## baddeleyite (zirconium(IV) oxide), substitutional Ti on the Zr site, charge +2, spin 1, about C1 symmetry, nucleus: O with 3 Zr at 2.02 to 2.24 Å, 2.73 Å from the atom with the most spin
HSE06 results
remark: a lower, rearranged state exists
¹⁷O A-tensor eigenvalue of smallest magnitude: -0.24 MHz
¹⁷O principal hyperfine coupling constant (middle by magnitude): -7.87 MHz
¹⁷O HFC principal value A_ii (greatest in magnitude): -10.5 MHz
core contribution to the ¹⁷O Fermi contact term: 4.80 MHz

## cubic BAs (F-43m), Mo on B's site, charge +1, 2 unpaired electrons, no free-carrier scattering, 1e20 defects/cm³
r2SCAN + T-matrix and Boltzmann transport results
remark: this method missed its lab check on dopants that give free carriers; leaves out scattering by the defect's spin or reorientation
average phonon-defect relaxation rate 1/τ at 1.5 THz, mass mismatch only: 0.35 ns⁻¹
average phonon-defect relaxation rate 1/τ at 2 THz, mass mismatch only: 1.4 ns⁻¹
average phonon-defect relaxation rate 1/τ at 3 THz, mass mismatch only: 15 ns⁻¹
average phonon-defect relaxation rate 1/τ at 4 THz, mass mismatch only: 94 ns⁻¹
average phonon-defect relaxation rate 1/τ at 6 THz, mass mismatch only: 32 ns⁻¹
average phonon-defect relaxation rate 1/τ at 8 THz, mass mismatch only: 33 ns⁻¹